Calculated properties

| compound | symmetry | case | measured | theory | theoretical band gap [eV] |
|---|---|---|---|---|---|
| Si7Ge9 | P3m1 | - | - | HSE06 | 0.79 |
| cubic PtN$_{2}$ (platinum pernitride) | Pa$\bar{3}$ | +0.75% axial strain in the [001] direction | - | HSE06 | 2.37 |
| Pb6S5Se | C2/m | - | - | HSE06 | 0.85 |
| trigonal WVN | P3m1 | - | - | HSE06 | 0.00 |
| trigonal TiWSeTe$_{3}$ | P3m1 | - | - | r2SCAN+rVV10 | 0.00 |
| hexagonal WVRu$_{6}$ | P$\bar{6}$m2 | - | - | GAM | 0.00 |
| Sn2GeSi5 | Cmm2 | - | - | r²SCAN | 0.40 |
| trigonal In$_{2}$AlN$_{3}$ | P3m1 | -1.5% strain along the [0001] axis, no transverse cell relaxation | - | revM11 | 6.91 |
| SrHfO3 | Cmcm | +1% biaxial strain in the (001) plane | unstrained SrHfO3 (cubic perovskite, Pm-3m): band gap 6.1 eV | TPSSh | 5.01 |
| tetragonal Na$_{2}$InAlSe$_{4}$ | I$\bar{4}$ | - | - | HSE06 | 2.95 |
| rhombohedral GaGeSb | R$\bar{3}$m | - | - | HSE03 | 0.00 |
| tetragonal Rh$_{2}$NiZn$_{4}$ | I4/mmm | - | - | HISS | 0.00 |